amorphous InGaZnO₄ quenched at 3 K/ps, O atom (bonded to 2 In, 1 Ga and 1 Zn; 3.83 Å from the defect) at interstitial H (charge -1; as a hydroxyl; nearest metals Zn at 2.5 Å, Zn at 2.6 Å, Ga at 2.7 Å, Zn at 2.8 Å and Ga at 3.2 Å); HSE06 on r2SCAN geometries (remark: such values missed their lab check; a learned potential made the glass; metals trap two of the electrons, and in HSE06 such forms are almost never as stable as charge +1; includes a lasting rearrangement of the glass; the sign means little, as η is near 1); ¹⁷O quadrupolar coupling constant C_Q 3.86 MHz
amorphous gallium zinc oxide with an atomic Ga:Zn ratio of 2:1, O atom (bonded to 3 Ga at 1.83 to 1.98 Å) (the higher in coupling of 2 such), quenched structure 2, no defects; HSE06 on r2SCAN geometries (remark: such values missed their lab check; a learned potential made the glass); ¹⁷O quadrupolar coupling constant C_Q 6.02 MHz
amorphous form of In₂O₃, O atom (of a hydroxyl; neighbours In at 2.17 Å (which has 6 O), In at 2.35 Å (6 O); H at 0.995 Å; 0.99 Å from the defect) at interstitial H (charge +1; as a hydroxyl; nearest metals In at 2.4 Å, In at 2.4 Å, In at 2.8 Å, In at 2.9 Å and In at 3.3 Å); r2SCAN (remark: such values missed their lab check; a learned potential made the glass); ¹⁷O quadrupolar coupling constant C_Q -4.13 MHz; η (EFG) 0.43